Simulation summary

regular Si-Si bond + O, near the SiO2/Si0.75Ge0.25(001) interface (Si0.75Ge0.25 strained to Si), 1.6 Å into the Si0.75Ge0.25 from interface 1; DFT-HSE06 (remark: one site in one model; not checked against measurements); dissociation energy for release of a free O atom, defect charge q = 0 in both initial and final states: 7.01 eV; binding energy (BE) relative to gas-phase atomic O (EF − E_VBM = 0 in Si0.75Ge0.25, positive means bound): 7.01 eV; Eb vs. free O atom (EF = Ev + Eg/2 in Si0.75Ge0.25, > 0 if bound): 7.01 eV; O removal energy referenced to the free atom at EF = Ev + Eg of Si0.75Ge0.25 (positive if bound): 7.01 eV